DFT results

DFT (r2SCAN) run on orthorhombic Ta2Nb2AsBi3 in Pmm2 finished: density ρ = 11.99 g/cm^3, average nearest-neighbor distance ⟨dNN⟩ = 2.776 angstrom, unit-cell edge length a = 3.681 angstrom, unit-cell parameter b = 3.724 angstrom, lattice parameter c = 12.62 angstrom, average distance from the Bi site to its 6 nearest neighbors = 2.857 angstrom